First-principles data

compound, case, functional, remark, "Et − Ev (+2/+1), Si0.75Ge0.25 [eV]", "Ec − E(+2/+1), Si0.75Ge0.25 [eV]", Fermi level above the amorphous SiO2 VBM at which charge states +2 and +1 have equal formation energy [eV], conduction band minimum of amorphous SiO2 minus the (+2/+1) charge transition level [eV], "Et − Ev (+1/0), Si0.75Ge0.25 [eV]", "Ec − E(+1/0), Si0.75Ge0.25 [eV]"
Si vacancy near the interface of nitrided SiO2 on Si0.75Ge0.25(110) strained to Si, "z = 8.5 Å into Si0.75Ge0.25, with z = 0 at interface 1, site surrounded by 3 Ge and 1 Si nearest neighbours", hybrid DFT (HSE06), one site in one model; one charge is only metastable; this method missed its lab check, -0.24, 1.13, 3.53, 3.95, -0.13, 1.02